crystal & case & functional & remark & result \\
\hline
NF$_{3}$ bound to hydroxylated monoclinic HfO$_{2}$(001), areal density of bridging OH 7.6/nm² & adsorbed without dissociation, 0.95/nm² & HSE06-D3//r2SCAN+rVV10 & not checked against measurements; at best metastable, as a reacted form is lower in r2SCAN+rVV10 & adsorbate binding energy E$_{b}$ (more negative = stronger binding) -0.25 eV \\
pyridine adsorbed on bare rutile GeO2(110) & adsorbed without dissociation, 0.93/nm² & r2SCAN+rVV10 in VASP & depends on the slab's thickness & adsorbate binding energy E$_{b}$ (more negative = stronger binding) -2.01 eV \\
(CH3)2NNH2 adsorbed on Ru(0001) in the presence of 1.3 preadsorbed ethylbenzene molecules per nm² & 1.59 nm² cell, PhEt: ethylbenzene & rev-vdW-DF2 & this method missed its lab check on clean surfaces & adsorption energy ΔE$_{ads}$ (exothermic negative) -1.43 eV \\
BF3 adsorbed on fluorinated bixbyite Y2O3(111), with 3.1 bridging F per nm² & coverage 0.52 per nm², intact & RPBE-D3//r2SCAN+rVV10 & not checked against measurements & adsorbate binding energy E$_{b}$ (more negative = stronger binding) -2.02 eV \\
SiHCl$_{3}$ adsorbed on Si-terminated TaSi$_{2}$(10$\bar{1}$2) with 7.9 × 10¹⁴ atoms/cm² of predeposited Si & slab area 1.53 × 10⁻¹⁴ cm² per cell & RPBE//rev-vdW-DF2 & the same calculation in rev-vdW-DF2 missed its lab check on clean surfaces & adsorption energy ΔE$_{ads}$ (exothermic negative) 0.27 eV \\
Ir(MeCp)(cod) adsorbed on Ir(211) precovered with 7.7 NH per nm² & 1.82 nm² cell, cod: 1,5-cyclooctadiene & RPBE//rev-vdW-DF2 & the same calculation in rev-vdW-DF2 missed its lab check on clean surfaces & adsorption energy ΔE$_{ads}$ (exothermic negative) 0.48 eV \\
WF$_{6}$* on Si-terminated tetragonal WSi$_{2}$(112) with I* preadsorbed at 4.8 nm⁻² & slab area 1.24 × 10⁻¹⁴ cm² per cell & rev-vdW-DF2 & this method missed its lab check on clean surfaces & adsorption energy ΔE$_{ads}$ (exothermic negative) -0.23 eV \\
CHF$_{3}$ on an initially clean (10$\bar{1}$0) surface of GaN & adsorbed without dissociation, 1.01/nm² & RPBE-D3//r2SCAN+rVV10 & not checked against measurements & adsorbate binding energy E$_{b}$ (more negative = stronger binding) -0.33 eV \\
MoO$_{2}$Br$_{2}$ on Si-terminated Mo$_{3}$Si(110) with 17.7 Mo atoms per nm² preadsorbed & slab area 1.35 × 10⁻¹⁴ cm² per cell & rev-vdW-DF2 & this method missed its lab check on clean surfaces; it may split as it lands & adsorption energy ΔE$_{ads}$ (exothermic negative) -7.54 eV \\
SiH$_{2}$I$_{2}$ adsorbed on the clean β-Si$_{3}$N$_{4}$(0001) surface & adsorbed without dissociation, 0.67/nm² & HSE06-D3//r2SCAN+rVV10 & not checked against measurements; the surface is metastable, as it has a lower form; at best metastable, as a reacted form is lower in r2SCAN+rVV10 & adsorbate binding energy E$_{b}$ (more negative = stronger binding) -1.84 eV \\
Al(acac)Cl2 adsorbed on Al/Cu-terminated θ-CuAl2(101) & acac: acetylacetonate & RPBE//rev-vdW-DF2 & the same calculation in rev-vdW-DF2 missed its lab check; some starts fell apart, so it may be short-lived & adsorption energy ΔE$_{ads}$ (exothermic negative) 0.69 eV; ΔE$_{f}$ (vs. Al(s), CH$_{4}$(g), H$_{2}$O(g), HCl(g), H$_{2}$(g)) 2.93 eV \\
adsorbed PH$_{3}$ on bare Ag(111) & adsorbed without dissociation, 0.87/nm² & vdW-DF2 & the same calculation in r2SCAN+rVV10 missed its lab check & adsorbate binding energy E$_{b}$ (more negative = stronger binding) -0.28 eV \\
SiH$_{3}$CH$_{3}$* on CsCl-structured RuSi(110), Ru/Si-terminated, precovered with 7.2 Cl nm⁻² & slab area 0.97 × 10⁻¹⁴ cm² per cell & rev-vdW-DF2 & this method missed its lab check on clean surfaces; the layer rearranges into a higher form than its reference, and a lower one may exist & adsorption energy ΔE$_{ads}$ (exothermic negative) -1.01 eV \\
CF$_{2}$(ads) on bare monoclinic-phase WO$_{3}$(001) & adsorbed without dissociation, 0.92/nm² & RPBE-D3//r2SCAN+rVV10 & not checked against measurements; a self-trapped state could be lower; the gap nearly closes, so it's sensitive to the cell and method & adsorbate binding energy E$_{b}$ (more negative = stronger binding) -1.61 eV \\
Ni(PF3)4 adsorbed on Al/Ni-terminated NiAl(110) precovered with 11.0 H per nm² & 1.64 nm² cell & rev-vdW-DF2 & this method missed its lab check on clean surfaces & adsorption energy ΔE$_{ads}$ (exothermic negative) -0.53 eV; weakening of adsorption relative to the clean surface (positive if weaker) -0.08 eV \\
Mo(CO)6 adsorbed on the bare (111) facet of Al & 0.91 intact molecules per nm² & r2SCAN+rVV10 & this method missed its lab check; at best metastable, as a reacted form is lower in r2SCAN+rVV10 & adsorbate binding energy E$_{b}$ (more negative = stronger binding) -0.36 eV \\
dicobalt hexacarbonyl tert-butylacetylene adsorbed on Si(100)-(2×1), with one NH2 and one H on each dimer, and every NH2 on the same side of the row & adsorbed without dissociation, 0.42/nm² & r2SCAN+rVV10 & not checked against measurements & adsorbate binding energy E$_{b}$ (more negative = stronger binding) -0.73 eV \\
CH$_{3}$ on Cp-precovered Rh(211) (1.7 Cp/nm²) & slab area 1.78 × 10⁻¹⁴ cm² per cell & rev-vdW-DF2 & this method missed its lab check on clean surfaces; the search may have missed a lower arrangement of the layer & adsorption energy ΔE$_{ads}$ (exothermic negative) -2.38 eV \\
cyclo[C(CHCH$_{3}$)CHCHCHCH] adsorbed on Ni/Si-terminated NiSi(010) (axes b < a < c) & - & optB88-vdW//rev-vdW-DF2 & the same calculation in rev-vdW-DF2 missed its lab check & adsorption energy ΔE$_{ads}$ (exothermic negative) -3.01 eV; formation energy (reference species: CH$_{4}$(g), H$_{2}$(g)) 5.20 eV \\
SiH$_{3}$Cl adsorbed on Si-terminated RhSi(011) (MnP type, axes b < a < c) carrying 8.8 preadsorbed Cl per nm² & slab area 1.58 × 10⁻¹⁴ cm² per cell & RPBE//rev-vdW-DF2 & the same calculation in rev-vdW-DF2 missed its lab check on clean surfaces & adsorption energy ΔE$_{ads}$ (exothermic negative) 0.26 eV \\
CH3 adsorbed on Si-terminated C54-TiSi2(111) precovered with 3.9 (Cp) per nm² & slab area 1.82 × 10⁻¹⁴ cm² per cell & optB88-vdW//rev-vdW-DF2 & the same calculation in rev-vdW-DF2 missed its lab check on clean surfaces; the layer has a lower arrangement that the search missed & adsorption energy ΔE$_{ads}$ (exothermic negative) -1.92 eV \\
Ti(NMe2)4 adsorbed on clean Ta(110) & adsorbed without dissociation, 0.81/nm² & rev-vdW-DF2 & the same calculation in r2SCAN+rVV10 missed its lab check & adsorbate binding energy E$_{b}$ (more negative = stronger binding) -2.79 eV \\
SiH$_{3}$Cl adsorbed on Si-terminated NiSi$_{2}$(111) with 15.6 × 10¹⁴ atoms/cm² of predeposited Si & slab area 1.15 × 10⁻¹⁴ cm² per cell & optB88-vdW//rev-vdW-DF2 & the same calculation in rev-vdW-DF2 missed its lab check on clean surfaces & adsorption energy ΔE$_{ads}$ (exothermic negative) -0.32 eV; weakening of adsorption relative to the clean surface (positive if weaker) 0.04 eV \\
RuCp2 adsorbed on fluorinated anatase TiO2(001), with 4.7 terminal F per nm² & coverage 0.78 per nm², intact & ωB97M-V//r2SCAN+rVV10 & not checked against measurements; the real surface's reconstruction is left out & adsorbate binding energy E$_{b}$ (more negative = stronger binding) -0.76 eV \\